DFT results

Calculations on Ga₂ScN₃ (Imm2) with PET-OMAD-S (machine-learned potential) (remark: without LO-TO splitting) yield a top zone-centre optical mode of 624 cm^-1.
With SevenNet-0 (machine-learned potential), we obtain for Ca₃As₂P (P6̄2m) (+1.5% uniaxial deformation along [0001]) (remark: without LO-TO splitting) a top zone-centre optical mode of 378 cm^-1.
Calculations on Ga₂Ti₆O (P3̄m1) with r2SCAN meta-GGA (remark: without LO-TO splitting) yield a top zone-centre optical mode of 495 cm^-1.
With GFN1-xTB (tight binding), we obtain for ordered Sn₀.₂₅Si₀.₇₅ (Cm) ((001)-plane biaxial strain: +3%) (remark: without LO-TO splitting) a top zone-centre optical mode of 456 cm^-1.
With PET-OMat-S (machine-learned potential), we obtain for PbSrS₂ (P4/mmm) (remark: without LO-TO splitting) a top zone-centre optical mode of 197 cm^-1.
With r2SCAN meta-GGA, we obtain for InZn₂Y₃ (P4/mmm) (remark: without LO-TO splitting) a top zone-centre optical mode of 154 cm^-1.
Calculations on Zr2NbCo2 (Immm) with MACE-MPA-0 (machine-learned potential) (remark: without LO-TO splitting) yield a top zone-centre optical mode of 242 cm^-1.
With r2SCAN meta-GGA, we obtain for GaHf₂C (R3̄m) (+0.75% uniaxial deformation along [112̄0]) (remark: without LO-TO splitting) a top zone-centre optical mode of 592 cm^-1.
Calculations on Cd₂GeO₄ (C2/m) (fixed Cd₂SnO₄ cell) with r2SCAN meta-GGA (remark: without LO-TO splitting) yield a top zone-centre optical mode of 632 cm^-1.
Calculations on PbS₂ (P4₂/mnm) with PET-OMat-S (machine-learned potential) (remark: without LO-TO splitting) yield a top zone-centre optical mode of 267 cm^-1.
Calculations on TaCu5Al4 (P4/mmm) with PET-OMat-S (machine-learned potential) (remark: without LO-TO splitting) yield a top zone-centre optical mode of 308 cm^-1.
With r2SCAN meta-GGA, we obtain for Pt₂YLa (Amm2) ((001)-plane biaxial strain: -0.8%) (remark: without LO-TO splitting) a top zone-centre optical mode of 149 cm^-1.
Calculations on LaCo2Al (R-3m) with DFT (PBEsol) (remark: doubtful: it relaxed to a cell whose proportions differ from the given one's by over 8%; without LO-TO splitting) yield a top zone-centre optical mode of 375 cm^-1.
With MACE-MPA-0 (machine-learned potential), we obtain for BiTa₂K₃O₉ (P3̄m1) ((0001)-plane biaxial strain: +1.5%) (remark: without LO-TO splitting) a top zone-centre optical mode of 785 cm^-1.
Calculations on K2PtSe2 (Immm) (+2.25% shear strain between [100] and [010]) with DFT (PBEsol) (remark: without LO-TO splitting) yield a top zone-centre optical mode of 221 cm^-1.
With PET-OMat-S (machine-learned potential), we obtain for Cs3Bi3Te2SSe3 (Cm) (remark: without LO-TO splitting) a top zone-centre optical mode of 189 cm^-1.
Calculations on HfZrRu2Sb2 (P-4m2) (+1.2% uniaxial strain along [110]) with r2SCAN meta-GGA (remark: without LO-TO splitting) yield a top zone-centre optical mode of 203 cm^-1.
With r2SCAN+D3(BJ), we obtain for Sn₂HfTe₆ (P3̄m1) (remark: without LO-TO splitting) a top zone-centre optical mode of 195 cm^-1.
Calculations on Sn₂Pb₃SeTe₄ (I4mm) with r2SCAN meta-GGA (remark: without LO-TO splitting) yield a top zone-centre optical mode of 135 cm^-1.
With DFT (PBEsol), we obtain for TaAu₃SeTe₃ (R3m) (remark: without LO-TO splitting) a top zone-centre optical mode of 243 cm^-1.
Calculations on Al₂CoY (Cmcm) (fixed YCoIn₂ cell) with HSE06 hybrid DFT (remark: without LO-TO splitting) yield a top zone-centre optical mode of 283 cm^-1.
With PET-OMat-S (machine-learned potential), we obtain for SnPbBa₂Se₃S (Pm) (+1% uniaxial deformation along [001]) (remark: without LO-TO splitting) a top zone-centre optical mode of 184 cm^-1.
Calculations on AlGa₂As₃ (P3m1) ((0001)-plane biaxial strain: +3.6%) with HSE06 hybrid DFT (remark: without LO-TO splitting) yield a top zone-centre optical mode of 372 cm^-1.
Calculations on GeSiC (Cm) with DFT (PBEsol) (remark: without LO-TO splitting) yield a top zone-centre optical mode of 970 cm^-1.